At the DFT (PBEsol) level, grain-boundary diffusion of W along the (11-22)[1-100] symmetric tilt boundary of hcp Ru (remark: the same calculation in r2SCAN missed its lab check) shows a migration energy of the W–vacancy pair on Ru sites along [1-100] of 2.12 eV and a migration energy of the W–vacancy pair on Ru sites along [11-2-3] of 1.43 eV.